DFT results

At the DFT-PBEsol level, ordered Cs0.5K1.5PO3F [Pmn2_1] (remark: doubtful) shows a reciprocal of the direction-averaged inverse hole effective mass of 3.916 m_0.

According to DFT (r2SCAN), Pb4Hf2TiSnO12 [I4mm] has a reciprocal of the direction-averaged inverse hole effective mass of 0.622 m_0 and a mixing enthalpy with respect to P4mm Pb2HfTiO6 and P4mm Pb2HfSnO6 of 0.628 meV/atom.

At the DFT (r2SCAN) level, ordered Mg0.5Cd0.5AlInS4 [Imm2] (remark: doubtful) shows a reciprocal of the direction-averaged inverse hole effective mass of 1.104 m_0.

According to DFT (LDA), a sheet of Bi2Te3 [R-3m] (1 layer) has a reciprocal of the direction-averaged inverse hole effective mass of 0.507 m_0.

According to r²SCAN+D3(BJ), a freestanding sheet of Nb2SeS3Br4 [Cm] (layer count 2) (remark: doubtful) has a reciprocal of the direction-averaged inverse hole effective mass of 3.207 m_0.

According to PBE+D2, a freestanding sheet of 3R-MoS2 [R3m] (layer count 2) has a reciprocal of the direction-averaged inverse hole effective mass of 0.968 m_0.

At the PBE+D3(BJ) level, a freestanding sheet of coccinite (HgI2) (layer count 3) shows a reciprocal of the direction-averaged inverse hole effective mass of 0.562 m_0.

According to DFT (r2SCAN), Na3YIn2S6 [C2/m] (remark: doubtful) has a reciprocal of the direction-averaged inverse hole effective mass of 1.459 m_0.

According to DFT (r2SCAN), a freestanding sheet of beta-PbO (layer count 2) has a reciprocal of the direction-averaged inverse hole effective mass of 2.007 m_0.

At the DFT (r2SCAN) level, AlGa5P2As4 [P1] shows a reciprocal of the direction-averaged inverse hole effective mass of 0.187 m_0.

At the DFT-PBEsol level, Ga2ScInO6 [R3] (remark: doubtful) shows a reciprocal of the direction-averaged inverse hole effective mass of 1.895 m_0.

According to optB88-vdW, ordered Al0.2In0.2Sc0.6N [Imm2] has a reciprocal of the direction-averaged inverse hole effective mass of 0.472 m_0.

At the r²SCAN+SOC level, KYF4 [R-3m] (remark: doubtful) shows a reciprocal of the direction-averaged inverse hole effective mass of 2.540 m_0.

At the DFT-PBEsol level, Al2B4PN5 [C222] shows a reciprocal of the direction-averaged inverse hole effective mass of 0.651 m_0 and a mixing enthalpy with respect to I-4m2 AlB2N3 and I-4m2 AlB2P3 of 164.4 meV/atom.

According to LDA+U, AsVO4 [Cmcm] has a reciprocal of the direction-averaged inverse hole effective mass of 2.367 m_0 and a largest atomic spin magnetic moment of 1.878 μB.

According to optB88-vdW, a freestanding sheet of HfPtS4 [P2/m] (layer count 3) (remark: doubtful: the cells may differ in a second way, such as a distortion that only some of them made, so their differences needn't come from the stated change) has a reciprocal of the direction-averaged inverse hole effective mass of 0.711 m_0.